Calculated properties

When NaSi2N3 in Cmc21 (-2.4% uniaxial strain along [010]) is calculated with DFT-PBEsol, the maximum first-shell bond length around silicon is 1.765 Å and the strain averaged over the two transverse directions is 0.564 %. We ran DFT (LDA) on Ni3Cu3Sn2 in R-3m and found that its near-Fermi-level density of states (DOS, window half-width ≈ 0.2 eV) is 0.435 states/eV per atom.